Within SevenNet-l3i5 (machine-learned potential), Ca₂ClFeO₃ (P4/nmm, #129) (-1% equibiaxial strain in (001)) is found to have an elastic strain energy of 1.769 meV/atom and a ⟨σ_∥⟩ (tension positive) of -1.863 GPa.
Within WC, Co₄Ga₃V (I4/mmm, #139) (remark: doubtful: it includes the strain energy of another functional's geometry) is found to have a formation enthalpy of -0.33 eV atom⁻¹.
Cl₄F₂SnTl₂ (C2/m, #12) (-2% equibiaxial strain in (001)) was studied in HSE06+BSE, where its binding energy E_bind of the lowest momentum-direct exciton equals 0.887 eV and its BSE refractive index at 589 nm equals 2.153.
MnRu₄Sn₃ (I4/mmm, #139) was studied in DFT-PBEsol, where its theoretical density equals 10.97 g/cc, its mean nearest-neighbour distance equals 2.696 Å, its unit-cell parameter a equals 4.446 Å, its c-axis length equals 12.49 Å and its avg. 1NN shell distance (Sn site) equals 2.860 Å.
MoRh₂TaTi₂ (P4mm, #99) was studied in DFT-HSE06, where its compression modulus equals 182 GPa.
Within DFT-PBEsol, AgErIn (P-62m, #189) is found to have a density of states within about 0.2 eV of the Fermi energy of 2.794 states/eV per atom, a spin polarization P close to the Fermi level of -74.97 % and a maximum atom-resolved spin moment of 2.490 μ_B.
Within DFT-PBEsol, tricalcium tungstate (Fm-3m, #225) (at a pressure of 3 GPa) is found to have a calculated direct gap E_g,dir of 2.843 eV.
Within DFT-r2SCAN, Pb2AlNbO6 (Fm-3m) is found to have a formation enthalpy of -2.41 eV atom⁻¹.